Simulation summary

When B3AlP2As2 [R3m] is calculated with TPSS (remark: doubtful: it includes the strain energy of another functional's geometry), the formation energy per atom is -0.08 eV/atom. We ran GW (G₀W₀@PBEsol) on GeSiO4 [Cmmm] and found that its calculated smallest direct gap is 5.726 eV. We ran PBE+D3(BJ) on In8TeSSe6 [R3m] and found that its m_h* (harmonic average over directions) is 0.127 m₀, its G_H is 14.62 GPa, its VRH Young's modulus is 36.85 GPa, its elastic constant C11 is 62.75 GPa and its elastic constant C12 is 19.84 GPa. We ran GGA-PBE on FeCoPdMn [Pmmm] and found that its net magnetization is 1.80 μB/atom. We ran r²SCAN on beta-SrSi2 [I41/amd] and found that its DOS within ~0.2 eV of E_F is 0.272 states/eV per atom, its G_H is 39.52 GPa, its VRH Young's modulus is 96.53 GPa, its relative energy vs. the P4332 polymorph is 11.93 meV atom⁻¹, its VRH Poisson's ratio is 0.221 and its longitudinal wave velocity of the polycrystalline aggregate is 5.623 km s⁻¹. When CoCu [R-3m] is calculated with GGA-PBE, the formation energy per atom is 0.13 eV/atom. When KLaO2 [R-3m] (+3.6% biaxial strain in (10-10), no Poisson relaxation) is calculated with DFT-LDA (remark: doubtful), the average electron effective mass is 0.50 m₀. When Ca2SiCO6 [R32] is calculated with SevenNet-l3i5+D3(BJ) (machine-learned potential), the cell volume per atom is 13.1 Å^3/atom. When AuBSi [P63/mmc] is calculated with GGA-PBEsol (remark: without LO-TO splitting), the top zone-centre optical mode is 754 cm^-1. When Ru4Ir3 [P3m1] (at 6 GPa) is calculated with GGA-PBEsol, the cell parameter a is 2.693 Å, the lattice parameter c is 29.97 Å, the ρ_calc is 17.31 g/cc, the ⟨d_NN⟩ is 2.623 Å, the d_min(Ru–first shell) is 2.586 Å and the first-shell Ru bond distance (max.) is 2.693 Å. When a two-dimensional crystal of SnPt2S6 is calculated with DFT-LDA, the electron affinity (EA) is 4.93 eV. When Ni3Ag3Sn2 [Pm] is calculated with GGA-PBEsol, the mean Ag-site bond distance (CN = 12) is 2.851 Å. We ran DFT-LDA on GeSc2TeS3 [Imm2] (+2.4% biaxial strain in the (001) plane) and found that its first-shell Te bond distance (max.) is 2.874 Å and its strain component in the direction normal to (001) is -0.990 %. When PbSi3C2Ge2 [Pm] is calculated with GGA-PBE, the DOS within ~0.2 eV of E_F is 0.048 states/eV per atom. We ran SCAN on Pb2SiGe3 [P3m1] (biaxially strained by +3% in the (0001) plane) and found that its DOS within ~0.2 eV of E_F is 0.170 states/eV per atom. When Cs4NaLiSb2Cl12 [I4/mmm] is calculated with HSE06@PBE, the calculated energy band gap is 1.72 eV. We ran GGA-PBE on Mg2Cd3SeTe4 [Cm] (+3% [010] uniaxial strain, lateral dimensions fixed) and found that its m_h* (harmonic average over directions) is 0.265 m₀, its total energy per atom referenced to zero strain is 5.074 meV atom⁻¹ and its uniaxial stress σ (positive in tension) is 1.690 GPa. When InScO3 [R-3] is calculated with GGA-PBEsol, the G_H is 72.16 GPa, the VRH Young's modulus is 190.5 GPa, the elastic constant C11 is 299.9 GPa, the elastic constant C12 is 156.3 GPa and the elastic constant C13 is 117.1 GPa. When Cd4SSeTe2 [Pm] (at 0.5 GPa) is calculated with PBE+D3, the average electron effective mass is 0.06 m₀. When HfSiO4 [F-43m] is calculated with GGA-PBE, the average electron effective mass is 0.65 m₀. When Yb [Im-3m] is calculated with GGA-PBE (remark: doubtful), the DOS within ~0.2 eV of E_F is 2.058 states/eV per atom and the mean carrier speed at the Fermi energy is 1.261 10⁵ m/s. When Li5AgO2S [P4/mmm] is calculated with GGA-PBEsol, the minimum optical phonon frequency ω_min at the Γ point (imaginary modes negative) is 114.9 cm^-1 and the average ε_∞ is 4.170. We ran GGA-PBEsol on Fe3CoPtNi [P4mm] and found that its DOS within ~0.2 eV of E_F is 0.965 states/eV per atom, its near-E_F spin polarization is -63.40 % and its largest atomic spin magnetic moment is 2.757 Bohr magnetons. We ran GGA-PBEsol on WMoO6 [P21] (-0.75% uniaxial strain along [010]) and found that its cell volume per atom is 13.8 Å^3/atom.